monoclinic Cs<sub>2</sub>Y<sub>2</sub>PaS<sub>6</sub> (C2/m)
functional: r²SCAN+rVV10
total magnetic moment per atom: 0.09 μB per atom

triclinic Nb<sub>18</sub>P<sub>3</sub>O<sub>50</sub> (P1)
functional: DFT-r2SCAN
net magnetization: 0.012 T
degree of spin polarisation at the Fermi energy: 59 %

hexagonal Zr<sub>5</sub>NiSn<sub>3</sub> (P6<sub>3</sub>/mcm)
functional: DFT-r2SCAN
unscreened Drude plasma energy: 2.90 eV
lowest bare plasma energy over all polarisations: 1.98 eV
lowest volume plasmon energy E<sub>p</sub>: 16.20 eV
fraction of incident sunlight absorbed by an opaque specimen: 48 %
visible transmittance T<sub>vis</sub> at a film thickness of 10 nm: 25 %
width of the hyperbolic frequency range: 0.00 eV

rhombohedral Ba<sub>2</sub>BiOsO<sub>6</sub> (R-3)
functional: DFT-r2SCAN
theoretical density: 8.31 g/cc